Simulation summary

Within PBEsol, Zn2InGa3O8 (space group R-3m) is found to have an average electron effective mass of 0.22 m_0.
Within r²SCAN, NiAu5 (space group Cmmm) is found to have an E_form of 0.07 eV/atom.
Within TASK, CuZn2GaTe4 (space group I-42m) is found to have a calculated band gap of 1.53 eV.
Within PET-MAD-S 1.6 (machine-learned potential), Sc2TeS (space group P63/mmc) is found to have a volume of 21.1 Å3/atom.